Computed values

Ag2 Cu1 O4 Sb1 (space group Cm, No. 8) was studied in r²SCAN+rVV10 (remark: the magnetic order is undecided), where its net magnetic moment μ equals 0.13 μB/atom.